Calculated properties

formula, symmetry, system, theory, electron work function [eV]
TiGeSi, C2/c, "(001) surface, 10.9 Å film", DFT-LDA, 4.19